Computed values

compound, case, theory, remark, result
clean Cu(111) surface after uptake of 1.5 H atoms/nm², 0.66 nm² surface cell, r2SCAN+rVV10, -, mean Bader charge before the modification (surface Cu bonded to 1 H of the added atoms) -0.03 e; mean Bader charge after the modification (surface Cu bonded to 1 H of the added atoms) 0.09 e; mean length of the intact back bonds to Cu before the modification (surface Cu bonded to 1 H of the added atoms) 2.513 Å; mean length of the intact back bonds to Cu after the modification (surface Cu bonded to 1 H of the added atoms) 2.527 Å
"(10-10)-oriented β-phase Si3N4, starting from a bare surface, with 6.0 adsorbed Cl per square nanometer", 1.32 nm² surface cell, r2SCAN+rVV10, "a rebuilt layer, which a real surface needn't reach", mean Bader charge before the modification (surface N bonded to 1 Cl of the added atoms) -2.28 e; mean Bader charge after the modification (surface N bonded to 1 Cl of the added atoms) -1.69 e; mean length of the intact back bonds to Si before the modification (surface N bonded to 1 Cl of the added atoms) 1.614 Å; mean length of the intact back bonds to Si after the modification (surface N bonded to 1 Cl of the added atoms) 1.735 Å
"RuAl (110) surface, bare before adsorption, with 1.0 × 10¹⁴ S atoms/cm² adsorbed", 1.00 nm² surface cell, r2SCAN+rVV10, r2SCAN+rVV10's magnetism here may be an artefact, mean Bader charge before the modification (surface Ru bonded to 1 S of the added atoms) -1.83 e; mean Bader charge after the modification (surface Ru bonded to 1 S of the added atoms) -1.40 e; mean length of the intact back bonds to Al before the modification (surface Ru bonded to 1 S of the added atoms) 2.577 Å; mean length of the intact back bonds to Al after the modification (surface Ru bonded to 1 S of the added atoms) 2.625 Å
"GaN(0001) with 75% of the surface Ga atoms terminated by OH and 25% by H2O, after adsorption of 5.7 HCl/nm²", 1.05 nm² surface cell, r2SCAN+rVV10, "a rebuilt layer, which a real surface needn't reach; the polar slab has an unscreened field; the starting surface has a lower form", mean Bader charge before the modification (surface Ga bonded to 1 Cl of the added atoms) 1.74 e; mean Bader charge after the modification (surface Ga bonded to 1 Cl of the added atoms) 1.69 e; mean length of the intact back bonds to N before the modification (surface Ga bonded to 1 Cl of the added atoms) 1.947 Å; mean length of the intact back bonds to N after the modification (surface Ga bonded to 1 Cl of the added atoms) 1.940 Å
"α-cristobalite SiO2(101) carrying 4.9 Q3 silanols per nm², with 2.5 OH per nm² exchanged for Cl", 1.63 nm² surface cell, r2SCAN+rVV10, -, mean Bader charge before the modification (surface Si bonded to 1 Cl of the added atoms) 3.35 e; mean Bader charge after the modification (surface Si bonded to 1 Cl of the added atoms) 3.30 e; mean length of the intact back bonds to O before the modification (surface Si bonded to 1 Cl of the added atoms) 1.618 Å; mean length of the intact back bonds to O after the modification (surface Si bonded to 1 Cl of the added atoms) 1.611 Å
"a rearranged form of amorphous Al2O3 with F, after adsorbing 7.2 HF per nm²", 1.11 nm² cell, r2SCAN+rVV10, "a rebuilt layer, which a real surface needn't reach; one patch of a glass that a learned potential made", mean Bader charge before the modification (surface O bonded to 1 H of the added atoms) -1.72 e; mean Bader charge after the modification (surface O bonded to 1 H of the added atoms) -1.52 e; mean length of the intact back bonds to Al before the modification (surface O bonded to 1 H of the added atoms) 1.781 Å; mean length of the intact back bonds to Al after the modification (surface O bonded to 1 H of the added atoms) 1.803 Å
Si0.5Ge0.5(100) with 1.6 O atoms per nm² adsorbed onto its 2×1 phase of doubly H-occupied dimers (one H on each atom), 1.23 nm² surface cell, r2SCAN+rVV10, "a rebuilt layer, which a real surface needn't reach; one random arrangement of the alloy", "mean Bader charge before the modification (surface Si bonded to 1 O of the added atoms) 0.52 e; mean Bader charge after the modification (surface Si bonded to 1 O of the added atoms) 1.45 e; mean length of the intact back bonds to Ge, Si before the modification (surface Si bonded to 1 O of the added atoms) 2.416 Å; mean length of the intact back bonds to Ge, Si after the modification (surface Si bonded to 1 O of the added atoms) 2.387 Å"
"initially bare Mo(110), after adsorbing 3.6 S per nm²", 0.84 nm² cell, r2SCAN+rVV10, -, mean Bader charge before the modification (surface Mo bonded to 1 S of the added atoms) -0.07 e; mean Bader charge after the modification (surface Mo bonded to 1 S of the added atoms) 0.16 e; mean length of the intact back bonds to Mo before the modification (surface Mo bonded to 1 S of the added atoms) 2.695 Å; mean length of the intact back bonds to Mo after the modification (surface Mo bonded to 1 S of the added atoms) 2.707 Å
"H/Ge(100), coverage 3.1 H nm⁻², adsorbed on the clean p(2×2) buckled-dimer reconstruction", 1.28 nm² surface cell, r2SCAN+rVV10, -, mean Bader charge before the modification (surface Ge bonded to 1 H of the added atoms) 0.07 e; mean Bader charge after the modification (surface Ge bonded to 1 H of the added atoms) 0.32 e; mean length of the intact back bonds to Ge before the modification (surface Ge bonded to 1 H of the added atoms) 2.500 Å; mean length of the intact back bonds to Ge after the modification (surface Ge bonded to 1 H of the added atoms) 2.467 Å
"initially bare amorphous InGaZnO4, after replacing 7.7 O per nm² by 2 Cl each", 1.16 nm² cell, r2SCAN+rVV10, "a rebuilt layer, which a real surface needn't reach; one patch of a glass that a learned potential made", mean Bader charge before the modification (lifted surface Zn bonded to 4 Cl of the added atoms) 1.28 e; mean Bader charge after the modification (lifted surface Zn bonded to 4 Cl of the added atoms) 1.19 e
clean Al(111) surface after uptake of 14.5 Cl atoms/nm², 0.83 nm² surface cell, r2SCAN+rVV10, "a rebuilt layer, which a real surface needn't reach", mean Bader charge before the modification (surface Al bonded to 1 Cl of the added atoms) 0.01 e; mean Bader charge after the modification (surface Al bonded to 1 Cl of the added atoms) 0.33 e; mean length of the intact back bonds to Al before the modification (surface Al bonded to 1 Cl of the added atoms) 2.836 Å; mean length of the intact back bonds to Al after the modification (surface Al bonded to 1 Cl of the added atoms) 2.805 Å
"AlN(10-10), starting from the clean surface, with 4.3 N per nm² each exchanged for 3 Br", 0.93 nm² surface cell, r2SCAN+rVV10, "a rebuilt layer, which a real surface needn't reach", mean Bader charge before the modification (surface Al bonded to 1 Br of the added atoms) 2.47 e; mean Bader charge after the modification (surface Al bonded to 1 Br of the added atoms) 2.47 e; mean length of the intact back bonds to N before the modification (surface Al bonded to 1 Br of the added atoms) 1.864 Å; mean length of the intact back bonds to N after the modification (surface Al bonded to 1 Br of the added atoms) 1.863 Å